Computed values

[r2SCAN+rVV10] free-standing rutile (P42/mnm) TiO2(110) slab with 6 cation layers, 2×1 cell, bare, 1 Zr_Ti per 38 Å² cell, dopants in the outermost cation layer (remark: not checked against measurements): solution energy (taking up monoclinic ZrO2 and giving off rutile TiO2) = 0.766 eV per Zr, change in the vacuum level difference across the slab relative to the undoped slab (surface closer to the dopants minus surface farther away) = -0.33 eV